Simulation summary

## HfSnSe4, sheet
PBEsol results
work function Φ: 5.90 eV

## (100) D022 TiAl₃ surface (I4/mmm), 3.8 Å thick
PBE results
work function Φ: 4.25 eV

## Pt₂GeSi, slab cut parallel to the (100) plane, t_film ≈ 7 Å, surface ∥ parent {110}_tet, Ti replacing the outermost Ge
PBEsol+SOC results
work function Φ: 4.55 eV

## RuRhCo2 (P4/mmm), (110) surface, 7.4 Å film
PBE results
work function Φ: 4.83 eV

## (001) FeSi-type RuSi surface, 4.7 Å thick
PBEsol results
work function Φ: 4.70 eV

## Hf3TiCN3 (P4mm), (110) surface, 11.3 Å film
r2SCAN+rVV10 results
work function Φ: 2.53 eV

## rock-salt YBi (Fm-3m), (001) surface, 12.7 Å film
PBE results
work function Φ: 3.99 eV

## In (Im-3m), (110) surface, 8.1 Å film
RPBE results
work function Φ: 3.77 eV
measured: In (I4/mmm): work function 4.1 eV (approximate)

## (001) Ni₂Cu₃ surface (C2/m), 11.8 Å thick
r2SCAN results
work function Φ: 4.52 eV

## (010) MnFe₃ surface (Cmmm), 5.9 Å thick
PBEsol results
remark: doubtful
work function Φ: 5.03 eV

## (101) LaMn₂Si₂ surface (I4/mmm), 3.7 Å thick
PBEsol results
work function Φ: 4.74 eV

## (0001) Ti₃Pb surface (P6₃/mmc), 9.5 Å thick
PBEsol results
work function Φ: 4.31 eV